cubic ZrRuRhGa (F-43m, No. 216), (110) slab, 11.0 Å thick film
functional: rVV10
remark: doubtful: it includes the strain energy of another functional's geometry
surface energy σ: 2.10 J/m²

cubic VCo3 (Pm-3m, No. 221)
functional: LDA
mean density of states in a window of roughly ±0.4 eV centred on EF: 1.006 states/eV per atom

tetragonal potassium tetrafluoronickelate(II) (I4/mmm, No. 139), (001) slab, 13.0 Å thick film
functional: r²SCAN
remark: not the ground state
CBM depth below vacuum: 1.82 eV

Mg3Au4Zn (P4/mmm), (110) surface, 4.6 Å film
functional: r²SCAN
surface energy σ: 0.88 J/m²

BaZn2 (Imma), (110) surface, 6.3 Å film
functional: HSE06
remark: doubtful: it includes the strain energy of another functional's geometry
surface energy σ: 0.59 J/m²

cubic MgHfZn2 (Fm-3m, No. 225), substitutional cadmium on the magnesium site, 1 in every 8 substituted
functional: MS0
remark: doubtful: it includes the strain energy of another functional's geometry
substitutional energy: 0.43 eV

orthorhombic Hf5Ru6Sn (Immm, No. 71), (001) slab, 13.6 Å thick film
functional: HSE06
mean density of states in a window of roughly ±0.2 eV centred on EF: 0.336 states/eV per atom

rhombohedral Ca4RhAu3 (R-3m, No. 166), (10-10) slab, 5.7 Å thick film
functional: r²SCAN
mean nearest-neighbour distance: 2.837 Å
film thickness (nucleus to nucleus): 4.650 Å
shortest interatomic contact: 2.631 Å

tetragonal Mg4Ag3Ga (P4/mmm, No. 123), substitutional zinc on the silver site (site 2 of 2), 1 in every 12 substituted
functional: HSE06
remark: doubtful
substitutional energy: 0.52 eV

tetragonal lithium aluminum oxide (I4_1/amd, No. 141), neutral aluminum vacancy, 40 atoms per supercell
functional: r²SCAN
mean outward NN displacement Δr around the defect: 0.132 Å
maximum host-atom displacement Δr_max: 0.304 Å

AgCu2GaS4 (Pmn21)
functional: LDA
mean density of states in a window of roughly ±0.4 eV centred on EF: 0.652 states/eV per atom

triclinic Ca3Ni2Ga3 (P-1, No. 2), neutral calcium vacancy (14-fold site), 32 atoms per supercell
functional: r²SCAN
mean density of states in a window of roughly ±0.4 eV centred on EF: 0.541 states/eV per atom